Computed values

[r2SCAN meta-GGA] Ir3Al4 (space group #166): average volume per atom = 14.8 A^3/atom
[r2SCAN meta-GGA] Ta2FeAl3 (space group #194): ρ × λ (worst axis) = 26.1 ×10⁻¹⁶ Ω m²